Calculated properties

When the surface reaction CHC(O)CHCCHC_ads → CCHCCHCO_ads + CH_ads over Ru(0001) is calculated with harmonic transition-state theory on optB88-vdW//rev-vdW-DF2 (remark: the same calculation in rev-vdW-DF2 missed its lab check on barriers), the log10(k_f/s⁻¹) at 200 °C is 10.9, the log10(k_f/s⁻¹) at 300 °C is 11.4, the log10(k_f/s⁻¹) at 400 °C is 11.8 and the base-10 logarithm of the per-site reverse rate constant in s⁻¹ at 300 °C and unit coverages is 3.7.